The reaction Ga* + 3 F* + 3 Al(CH3)3(g) → Ga vacancy + Ga(CH3)3(g) + 3 AlF(CH3)2(g) at a top Ga atom (originally bonded to 3 F and 2 O) on (010) surface of fluorinated β-Ga2O3, 11.6 F atoms/nm² (1.37 nm² surface cell) was studied in HSE06-D3(BJ)//r2SCAN+rVV10 (remark: r2SCAN+rVV10 missed its lab check on which materials etch; the surface is metastable, as it has a lower form), where its overall reaction energy per atom removed equals 0.93 eV.
Within ωB97M-V//r2SCAN+rVV10, the etch reaction NiCl2(s) + 2 PMe3(g) → NiCl2(PMe3)2(g) of bulk solid NiCl2 [R-3m] (remark: only r2SCAN+rVV10 has a lab check's verdict; another spin state is close in energy) is found to have an overall reaction energy per atom removed of -0.29 eV.
The etch reaction CuCl2(s) + CO(g) → CuCl2(CO)(g) of bulk CuCl2 [C2/m] was studied in r2SCAN+rVV10, where its overall reaction energy per atom removed equals 1.21 eV.
The reaction Al* + 3 F* + 2 PMe3(g) → AlF3(PMe3)2(g) at the added Al atom (originally bonded to 5 F) on AlF3/α-AlF3(01-12) with one AlF3 unit added (1.92 nm² surface cell) was studied in rev-vdW-DF2//r2SCAN+rVV10 (remark: not checked against measurements), where its overall reaction energy per atom removed equals 0.79 eV.
The reaction Zn* + 2 Cl* + 2 CH4(g) → Zn vacancy + Zn(CH3)2(g) + 2 HCl(g) at a top Zn atom (originally bonded to 4 Cl) on delta-ZnCl2 (100) (1.82 nm² surface cell) was studied in rev-vdW-DF2//r2SCAN+rVV10 (remark: r2SCAN+rVV10 missed its lab check on which materials etch), where its overall reaction energy per atom removed equals 5.12 eV.
Within ωB97M-V//r2SCAN+rVV10, the reaction Ga* + 3 F* + 3 CH4(g) → Ga vacancy + Ga(CH3)3(g) + 3 HF(g) at a top Ga atom (originally bonded to 5 F) on GaF3(01-12), fivefold site (2.01 nm² surface cell) (remark: r2SCAN+rVV10 missed its lab check on which materials etch) is found to have an overall reaction energy per atom removed of 7.36 eV.
Within r2SCAN+rVV10, the reaction In* + 3 F* + 2 HI(g) → In vacancy + InFI2(g) + 2 HF(g) at a top In atom (originally bonded to 6 F) on InF3 (01-12) surface (1.17 nm² surface cell) (remark: this method missed its lab check on which materials etch) is found to have an overall reaction energy per atom removed of 3.07 eV.
The reaction Mg* + 2 F* + 2 pyridine(g) → Mg vacancy + MgF2(py)2(g) (py = pyridine) at a top Mg atom (originally bonded to 5 F) on MgF2 (110) surface (1.58 nm² surface cell) was studied in r2SCAN+rVV10 (remark: not checked against measurements), where its overall reaction energy per atom removed equals 3.57 eV.
The etch reaction 1/2 In2O3(s) + 3 HCl(g) + N2H4(g) → InCl3(N2H4)(g) + 1.5 H2O(g) of bulk solid In2O3 [Ia-3] was studied in rev-vdW-DF2//r2SCAN+rVV10 (remark: only r2SCAN+rVV10 has a lab check's verdict; the last uptake includes an O atom's return to its site), where its overall reaction energy per atom removed equals -1.58 eV.
Within HSE06-D3(BJ)//r2SCAN+rVV10, the reaction Zr* + 4 F* + THF(g) → Zr vacancy + ZrF4(THF)(g) at a top Zr atom (originally bonded to already come out onto the surface, 6.4 Å from its site, and has 6 F) on fluorinated monoclinic ZrO2(-111), with 18.0 F per nm² (in a rebuilt form of the surface, 1.33 nm² cell) (remark: not checked against measurements; the surface has many rebuilt forms, and lower ones may exist; the surface is metastable, as it has a lower form) is found to have an overall reaction energy per atom removed of 1.53 eV.
Within HSE06-D3(BJ)//r2SCAN+rVV10, the reaction Mg* + 2 Cl* + H(Me2amd)(g) → Mg vacancy + MgCl(Me2amd)(g) + HCl(g) (Me2amd = N,N'-dimethylacetamidinate) at a top Mg atom (originally bonded to 5 Cl) on MgCl2(10-14) (1.56 nm² cell) (remark: r2SCAN+rVV10 missed its lab check on which materials etch) is found to have an overall reaction energy per atom removed of 3.59 eV.
The etch reaction HfF4(s) + THF(g) → HfF4(THF)(g) of bulk solid HfF4 [C2/c] was studied in rev-vdW-DF2//r2SCAN+rVV10 (remark: only r2SCAN+rVV10 has a lab check's verdict), where its overall reaction energy per atom removed equals 1.05 eV.
The reaction Sc* + 3 F* + 2 Sn(acac)2(g) → Sc vacancy + ScF(acac)2(g) + 2 SnF(acac)(g) at a top Sc atom (originally bonded to 5 F) on ScF3(100), fivefold site (1.62 nm² surface cell) was studied in rev-vdW-DF2//r2SCAN+rVV10 (remark: r2SCAN+rVV10 missed its lab check on which materials etch; the vacancy's form may be peculiar to r2SCAN+rVV10), where its overall reaction energy per atom removed equals 3.53 eV.
The reaction Sn* + 4 F* + pyridine(g) → Sn vacancy + SnF4(py)(g) (py = pyridine) at a top Sn atom (originally bonded to 6 F) on SnF4(001) (1.65 nm² cell) was studied in RPBE//r2SCAN+rVV10 (remark: not checked against measurements), where its overall reaction energy per atom removed equals 0.59 eV.
The reaction Al* + 3 F* + 3 Zn(C2H5)2(g) → Al vacancy + Al(C2H5)3(g) + 3 ZnF(C2H5)(g) at a top Al atom (originally bonded to 4 F and 2 O) on non-crystalline AlOF (surface: rebuilt, cell area: 1.39 nm²) was studied in ωB97M-V//r2SCAN+rVV10 (remark: r2SCAN+rVV10 missed its lab check on which materials etch; one site of one small amorphous model), where its overall reaction energy per atom removed equals 7.69 eV.
Within HSE06-D3(BJ)//r2SCAN+rVV10, the reaction Al* + 3 F* + 2 CH4(g) → Al vacancy + AlF(CH3)2(g) + 2 HF(g) at a top Al atom (originally bonded to 3 O and 3 F) on fluorinated α-Al2O3(0001) with 15.3 F/nm² (1.37 nm² surface cell) (remark: r2SCAN+rVV10 missed its lab check on which materials etch) is found to have an overall reaction energy per atom removed of 8.14 eV.
The etch reaction FeCl2(s) + Hacac(g) → FeCl(acac)(g) + HCl(g) of bulk solid FeCl2 [C2/m] was studied in RPBE//r2SCAN+rVV10 (remark: only r2SCAN+rVV10 has a lab check's verdict), where its overall reaction energy per atom removed equals 0.57 eV.
The etch reaction CoCl2(s) + CH3OH(g) → CoCl(OCH3)(g) + HCl(g) of bulk solid CoCl2 [R-3m] was studied in rev-vdW-DF2//r2SCAN+rVV10 (remark: only r2SCAN+rVV10 has a lab check's verdict), where its overall reaction energy per atom removed equals 2.39 eV.
Within rev-vdW-DF2//r2SCAN+rVV10, the reaction La* + 3 Cl* + 2 PMe3(g) → La vacancy + LaCl3(PMe3)2(g) at a top La atom (originally bonded to 8 Cl) on LaCl3 (10-10) surface (1.96 nm² surface cell) (remark: not checked against measurements) is found to have an overall reaction energy per atom removed of 2.44 eV.
The reaction Zn* + 2 F* + 2 CH3COOH(g) → Zn vacancy + Zn(CH3COO)2(g) + 2 HF(g) at a top Zn atom (originally bonded to 4 F and 1 O) on (10-10) surface of fluorinated wurtzite-type ZnO, 11.9 F atoms/nm² (1.34 nm² surface cell) was studied in ωB97M-V//r2SCAN+rVV10 (remark: r2SCAN+rVV10 missed its lab check on which materials etch; the surface is metastable, as it has a lower form), where its overall reaction energy per atom removed equals 2.12 eV.
The etch reaction HfF4(s) + 4 CH3OH(g) → Hf(OCH3)4(g) + 4 HF(g) of bulk solid HfF4 [C2/c] was studied in rev-vdW-DF2//r2SCAN+rVV10 (remark: only r2SCAN+rVV10 has a lab check's verdict), where its overall reaction energy per atom removed equals 3.75 eV.
The reaction Hf* + 4 Cl* + N2H4(g) → Hf vacancy + HfCl4(N2H4)(g) at a top Hf atom (originally bonded to 4 O and 3 Cl) on chlorinated m-HfO2(-111) with 9.2 Cl/nm² (1.31 nm² surface cell) was studied in rev-vdW-DF2//r2SCAN+rVV10 (remark: not checked against measurements; includes the strain of a crowded layer; may include a rearrangement of the surface), where its overall reaction energy per atom removed equals -0.21 eV.
The etch reaction SnO2(s) + 4 CH3OH(g) → Sn(OCH3)4(g) + 2 H2O(g) of bulk solid SnO2 [P42/mnm] was studied in RPBE//r2SCAN+rVV10 (remark: only r2SCAN+rVV10 has a lab check's verdict), where its overall reaction energy per atom removed equals 1.04 eV.
The etch reaction Cu(s) + 2 HCl(g) + 2 PMe3(g) → CuCl2(PMe3)2(g) + H2(g) of bulk copper [Fm-3m] was studied in r2SCAN+rVV10, where its overall reaction energy per atom removed equals -1.58 eV.